{"formula": "the reaction cyclo[C(CH2CH3)CH2CH2CH2CH2CH2]* → cyclo[C(CH2CH3)CH2CH2CH2CH2CH]* + H* on Ru(10-11)", "xc": "optB88-vdW//rev-vdW-DF2", "remark": "the same calculation in rev-vdW-DF2 missed its lab check", "activation energy from the adsorbed reactant [eV]": 0.15}